At the PBEsol level, a neutral Sc-on-Zn antisite in ScZnVO4 in Imma (28-atom cell) shows an average DOS within approximately ±0.4 eV of the Fermi level of 0.287 states/eV per atom, a spin polarization P close to the Fermi level of 84.96 %, a net spin magnetic moment per cell of 8.986 μB and a maximum atom-resolved spin moment of 1.681 μB.
According to MS-PBEl, a (010) film of SrLa5Ag6 (about 8 Å thick ({110} on the underlying cubic axes)) (remark: doubtful) has an average DOS within approximately ±0.2 eV of the Fermi level of 1.002 states/eV per atom.
According to CAM-B3LYP, S at the N position (site 2 of 3) in Al$_2$B$_4$N$_5$P in P1 (1 in 15) (remark: doubtful: the run may have ended in a false, metastable or unconverged electronic or spin state) has a calculated maximum gap around the Fermi energy of 2.552 eV, a calculated energy of the lowest unoccupied state relative to the highest occupied state of 0.000 eV, a net spin magnetic moment per cell of 1 μB and a maximum atom-resolved spin moment of 0.207 μB.
According to rVV10, neutral interstitial Li in ordered VW$_{0.5}$Mo$_{0.5}$S$_4$ in P$\bar{6}$m2 (36-atom cell) has an average DOS within approximately ±0.4 eV of the Fermi level of 0.282 states/eV per atom, a spin polarization P close to the Fermi level of -32.38 %, a net spin magnetic moment per cell of 4.108 μB and a maximum atom-resolved spin moment of 0.704 μB.
At the HSE06 level, ordered Hg$_{0.25}$Mg$_{0.25}$Zn$_{0.5}$Te in Pm shows a reciprocal of the direction-averaged inverse hole effective mass of 0.265 m_e and a mixing enthalpy with respect to Pmm2 HgZn$_3$Te$_4$ and Pmm2 HgMg$_3$Te$_4$ of 5.209 meV/atom.
At the PET-OMat-S (machine-learned potential) level, GaAl$_2$In$_3$N$_5$As in Cm shows a V/N of 15.1 A^3/atom.
At the HLE17 level, Pd at the Cu position in Cu$_2$AgPS$_4$ in Pmn2$_1$ (25% Pd) shows a net spin magnetic moment per cell of 1.001 μB and a maximum atom-resolved spin moment of 0.464 μB.
According to r²SCAN+rVV10, the (11$\bar{2}$0) surface of Cu$_4$Ag$_2$Ni in R3m (6.6 Å film) has an E$_{vac}$ − E$_F$ of 4.33 eV.